Computed values

[r2SCAN] BiNiWO6 [C2/m]: largest single-site spin moment (m_max) = 1.640 μB
[r2SCAN] MnFeTi2O6 [R3], at 1.5 GPa: largest single-site spin moment (m_max) = 3.981 μB
[r2SCAN+rVV10] NiBr₂ [R3̄m]: largest single-site spin moment (m_max) = 1.506 μB; vs lab value: ordered moment = 2 μB (CdCl2 type, for Ni)
[PBE+U] Eu₂Ir₃Pb₅ [Cmc2₁]: largest single-site spin moment (m_max) = 6.740 μB
[PBE+U] AgMnSi₂O₆ [C2/c]: largest single-site spin moment (m_max) = 3.990 μB
[r2SCAN] Na₂CaV₂O₇ [I4/mmm]: largest single-site spin moment (m_max) = 0.000 μB
[LDA (VWN)] K₄PtNi [R3̄m]: largest single-site spin moment (m_max) = 0.132 μB
[r2SCAN] VMoO₅, 2D slab, +1% in-plane uniaxial strain perpendicular to the shortest lattice vector (remark: doubtful): largest single-site spin moment (m_max) = 0.631 μB
[RPBE] VMnO₃ [R32]: largest single-site spin moment (m_max) = 4.079 μB
[PBEsol] BaSrFeBiO₆ [F4̄3m], under 2 GPa pressure (remark: not the ground state): largest single-site spin moment (m_max) = 2.300 μB
[LDA] Fe₃AlSi [Pm3̄m]: largest single-site spin moment (m_max) = 1.381 μB
[r2SCAN] CdMnTi2O6 [R3]: largest single-site spin moment (m_max) = 4.470 μB
[r2SCAN] SrFeCo₄O₇ [Cmc2₁]: largest single-site spin moment (m_max) = 4.030 μB
[PBE+U] Bi₂Co₂Ga₂O₉ [Pbam]: largest single-site spin moment (m_max) = 0.000 μB
[PBE+U] Li₃VO₃ [Fmm2]: largest single-site spin moment (m_max) = 1.700 μB
[PBE] 4H-SrMnO₃ (remark: not the ground state): largest single-site spin moment (m_max) = 2.675 μB; vs lab value: SrMnO3 (cubic perovskite, Pm-3m): ordered moment = 2.6 μB (for Mn)